DFT results

compound	space group	functional	mean atomic volume [Å³/atom]
LaBiS3	P21/m	r²SCAN+rVV10	26.0